First-principles data

| Crystal | System | Method | Remark | ¹⁷O C_Q [MHz] | EFG asymmetry parameter η |
|---|---|---|---|---|---|
| underdense amorphous InGaZnO<sub>4</sub> of density 4.75 g/cm³ | O atom (bonded to 1 In and 3 Zn; 3.46 Å from the defect) at an O vacancy holding two H (charge +2; as one H on metal and a hydroxyl; the missing O was bonded to 2 In, 1 Ga and 1 Zn; nearest metals Zn at 2.0 Å, Ga at 2.1 Å, In at 2.6 Å, In at 2.7 Å and Ga at 3.3 Å) | r2SCAN | such values missed their lab check; a learned potential made the glass | -1.68 | 0.39 |